Computed values

We ran vdW-DF3-opt2 on a S dopant on an O site (SO) in SOD-ZnO (1 of 12 replaced) and found that its computed largest Eg near the Fermi energy is 0.773 eV and its computed E_gap (HOMO-LUMO) is 0.773 eV. Experimentally, undoped ZnO (phase not stated) has a band gap of 3.2 eV (near room temperature).

We ran r2SCAN+rVV10 on a Cu dopant on a Mn site (Cu(Mn)) in Zr2VMnGe2 (zirconium vanadium manganese germanide) (#115) (1 of 4 replaced) (remark: doubtful: it includes the strain energy of another functional's geometry) and found that its substitution energy is 0.96 eV.

When a (110) film of Y3Au2Zn (about 13 Å thick, with Cu for the outermost Au) is calculated with DFT (PBEsol), the WF is 3.33 eV.

We ran HISS on Ti2RuB2 (titanium ruthenium boride) (#127) and found that its mean density of states in a window of roughly ±0.2 eV centred on EF is 0.113 states/eV per atom.

We ran r2SCAN-L on a neutral Ga-on-P antisite (site 3 of 3) in In3Ga2P5 (C2) (30-atom cell, from the pure elements) (remark: doubtful: it includes the strain energy of another functional's geometry) and found that its defect formation energy is 2.52 eV.

We ran DFT (PBEsol) on the (10-10) face of Mg3PdGa2Al3 intermetallic (#189) (film 5.9 angstroms in thickness) and found that its WF is 3.96 eV.

When ZrTa4Nb3N8 (zirconium tantalum niobium nitride) (#156) is calculated with hybrid DFT (HSE06), the enthalpy of formation is -1.29 eV per atom.

When the (001) face of Sr2Sn intermetallic (#62) (film 20.0 angstroms in thickness) is calculated with HSEsol, the computed bandgap energy is 0.40 eV.

When the CdC4N2H4Cl2(100) surface (#12) (film 11.5 angstroms in thickness) is calculated with DFT (LDA), the E_vac − E_CBM is 4.21 eV.

When La3Bi2Te (lanthanum bismuth telluride) (#164) is calculated with r2SCAN+rVV10, the enthalpy of formation is -1.50 eV per atom.

We ran hybrid DFT (HSE06) on a sheet of CdCl2-type CoCl2 (R-3m) (3 layers) and found that its largest atomic spin magnetic moment is 2.677 Bohr magnetons.

When ordered Al0.25In0.75P0.25As0.25Sb0.5 (#38) is calculated with PET-OMat-S (machine-learned potential), the cell volume per atom is 30.5 Å3/atom.

When Ge substituting for Al (4-fold site) in La2Ag4ZnAl3 (C222) (1 in 9) is calculated with DFT (r2SCAN), the mean density of states in a window of roughly ±0.4 eV centred on EF is 0.583 states/eV per atom.

When a Cd dopant on an Ag site (CdAg) in Ca4MgAg intermetallic (#123) (1 of 4 replaced) is calculated with rev-vdW-DF2, the mean density of states in a window of roughly ±0.4 eV centred on EF is 0.880 states/eV per atom.

When a neutral vacancy on the N sublattice (VN) (site 4 of 4) in Ti4NbCN4 (#160) (vs. pure elements, 40 atoms/cell) is calculated with PET-MAD-S 1.6 (machine-learned potential), the defect formation energy is 2.01 eV.

We ran hybrid DFT (HSE06) on a Cd dopant on a Zn site (CdZn) (site 2 of 2) in Zn5In2S8 (zinc indium sulfide) (#119) (1 of 10 replaced) and found that its computed largest Eg near the Fermi energy is 2.520 eV and its computed E_gap (HOMO-LUMO) is 2.520 eV. Measurements on undoped Zn5In2S8 (hexagonal) find a band gap of 2.84 eV.

We ran GAM on RuB2 (Pmmn) and found that its mean density of states in a window of roughly ±0.4 eV centred on EF is 0.298 states/eV per atom.

We ran rMS-RPBEl on a Ta dopant on a Pt site (TaPt) (site 1 of 2) in D0c Pt3Al (1 of 24 replaced) and found that its mean density of states in a window of roughly ±0.4 eV centred on EF is 0.436 states/eV per atom.

When Ru5Ni2Al7 intermetallic (#123) is calculated with DFT (PBEsol), the bulk modulus B is 203 GPa.

We ran DFT (r2SCAN) on the (10-10) face of Sc3NiAl3Si2 (scandium nickel aluminum silicide) (#189) (film 11.3 angstroms in thickness) and found that its mean density of states in a window of roughly ±0.2 eV centred on EF is 0.311 states/eV per atom.

We ran MACE-MPA-0 (machine-learned potential) on MgYAu2 intermetallic (#123) and found that its bulk modulus B is 63 GPa.

When a neutral vacancy on the Zr sublattice (VZr) in HfZrNbN3 (hafnium zirconium niobium nitride) (#187) (48-atom simulation cell) is calculated with DFT (r2SCAN), the mean density of states in a window of roughly ±0.4 eV centred on EF is 0.275 states/eV per atom.

When CoPtPdNi (I-4m2) is calculated with PET-OMat-S (machine-learned potential), the bulk modulus B is 173 GPa.

We ran DFT (r2SCAN) on the (10-10) face of Mn2Rh3Sb (manganese rhodium antimonide) (#164) (film 11.3 angstroms in thickness) and found that its net magnetization is 1.55 μB/atom.